{"compound": "Sc₂FeSnC", "space_group": "P4/mmm, #123", "method": "hybrid DFT (HSE06)", "calculated band gap [eV]": 0.00}
{"compound": "Rb3SBr", "space_group": "Pnma", "method": "hybrid DFT (HSE06)", "calculated band gap [eV]": 2.69}
{"compound": "strontium zinc oxysulfide (SrZnOS)", "space_group": "Cmcm, #63", "method": "hybrid DFT (HSE06)", "calculated band gap [eV]": 3.63}
{"compound": "potassium hexachloromanganate(IV) (K₂MnCl₆)", "space_group": "Fm-3m, #225", "method": "hybrid DFT (HSE06)", "calculated band gap [eV]": 2.00}
{"compound": "Cu₂GaCl₆", "space_group": "P-1, #2", "method": "hybrid DFT (HSE06)", "calculated band gap [eV]": 1.35}
{"compound": "K₃TlPa₂Te₆", "space_group": "C2/m, #12", "method": "r2SCAN+rVV10", "calculated band gap [eV]": 0.73}
{"compound": "PdAuSb", "space_group": "I4mm, #107", "method": "hybrid DFT (HSE06)", "calculated band gap [eV]": 0.00}
{"compound": "CaTiAs₂", "space_group": "R-3m, #166", "method": "DFT (r2SCAN)", "calculated band gap [eV]": 0.00}
{"compound": "V2Cr4Ga3N3", "space_group": "C2/c", "method": "hybrid DFT (HSE06)", "calculated band gap [eV]": 0.00}
{"compound": "SrCa₂Ti₂O₇", "space_group": "P4₂/mnm, #136", "method": "DFT (r2SCAN)", "calculated band gap [eV]": 2.47}
{"compound": "CaCuScTe₃", "space_group": "Pnma, #62", "method": "hybrid DFT (HSE06)", "calculated band gap [eV]": 0.99}
{"compound": "Rb3Pb2USe6", "space_group": "C2/m", "method": "hybrid DFT (HSE06)", "calculated band gap [eV]": 1.89}
{"compound": "Na₂Mg₃Cl₈", "space_group": "R-3m, #166", "method": "DFT (r2SCAN)", "calculated band gap [eV]": 5.96}
{"compound": "CoSiF6", "space_group": "R-3", "method": "hybrid DFT (HSE06)", "calculated band gap [eV]": 5.31}
{"compound": "RhIrZnSn", "space_group": "F-43m, #216", "method": "hybrid DFT (HSE06)", "calculated band gap [eV]": 0.00}
{"compound": "Cs₂SrPu₂O₇", "space_group": "Aem2, #39", "method": "r2SCAN+U", "calculated band gap [eV]": 1.56}
{"compound": "BaFeF5", "space_group": "P21/c", "method": "hybrid DFT (HSE06)", "calculated band gap [eV]": 5.12}
{"compound": "BiKrF7", "space_group": "P21/c", "method": "hybrid DFT (HSE06)", "calculated band gap [eV]": 4.74}
{"compound": "magnesium hafnate (MgHfO₃)", "space_group": "Cmcm, #63", "method": "DFT (r2SCAN)", "calculated band gap [eV]": 3.73}
{"compound": "ScTiIrCu", "space_group": "F-43m, #216", "method": "DFT (r2SCAN)", "calculated band gap [eV]": 0.00}
{"compound": "Ag₃Al", "space_group": "I4/mmm, #139", "method": "DFT (r2SCAN)", "calculated band gap [eV]": 0.00}
{"compound": "Pb₂CeFeO₆", "space_group": "R3, #146", "method": "hybrid DFT (HSE06)", "calculated band gap [eV]": 0.92}
{"compound": "CuHfSnS₄", "space_group": "Imma, #74", "method": "hybrid DFT (HSE06)", "calculated band gap [eV]": 0.00}
{"compound": "MgHgS₂", "space_group": "P3m1, #156", "method": "hybrid DFT (HSE06)", "calculated band gap [eV]": 1.76}
{"compound": "C₁₂H₁₆CdK₂N₁₂O₁₆", "space_group": "C2/m, #12", "method": "hybrid DFT (HSE06)", "calculated band gap [eV]": 6.25}
{"compound": "CsPu(AsO₄)₂", "space_group": "P-3, #147", "method": "hybrid DFT (HSE06)", "calculated band gap [eV]": 2.57}
{"compound": "Na₃InPa₂Te₆", "space_group": "C2/m, #12", "method": "hybrid DFT (HSE06)", "calculated band gap [eV]": 0.51}
{"compound": "K₂Pu₂SnS₆", "space_group": "C2/m, #12", "method": "hybrid DFT (HSE06)", "calculated band gap [eV]": 1.06}
{"compound": "C₁₄H₇F₄NO", "space_group": "P-1, #2", "method": "hybrid DFT (HSE06)", "calculated band gap [eV]": 2.80}
{"compound": "lithium metaniobate (LiNbO₃)", "space_group": "Pnma, #62", "experimental value": "LiNbO3 (R3c): optical gap = 3.8 eV (single crystal, onset of fundamental absorption, approximate)", "method": "hybrid DFT (HSE06)", "calculated band gap [eV]": 3.93}
{"compound": "La₄N₂TeSe₂", "space_group": "C2/m, #12", "method": "hybrid DFT (HSE06)", "calculated band gap [eV]": 1.61}
{"compound": "ZrMoB₂", "space_group": "Amm2, #38", "method": "DFT (r2SCAN)", "calculated band gap [eV]": 0.00}